DFT results

ZrO2 with the monoclinic P21/c structure and 6.25% cationic substitution by Ti (in-plane lattice fixed to the polar phase's (111) plane at -1% biaxial strain, most stable orientation of this phase, one Zr30Ti2O64 special quasirandom structure) was studied in r2SCAN+rVV10 (remark: the monoclinic phase is strongly distorted), where its ECN(Ti) equals 5.2, its average bond length of Ti equals 1.956 Å, its ECN(Zr) equals 6.3, its average bond length of Zr equals 2.125 Å, its ECN(O) equals 3.2 and its average bond length of O equals 2.115 Å. HfO2 (Pca2₁) doped with Ti at 6.25% of the cation sublattice ((111) growth plane, 0% biaxial strain, disorder represented by a single quasi-random Hf30Ti2O64 supercell) was studied in r2SCAN+rVV10, where its ECN(Ti) equals 6.0, its average bond length of Ti equals 2.022 Å, its ECN(Hf) equals 6.8, its average bond length of Hf equals 2.129 Å, its ECN(O) equals 3.4 and its average bond length of O equals 2.120 Å.